Simulation summary

Compound, Symmetry, Theory, Mean distance from Zn to its 12 nearest neighbours [Å], Mean distance from Li to its 12 nearest neighbours [Å]
Cu8LiZn5, C2/m, r²SCAN, 2.586, 2.593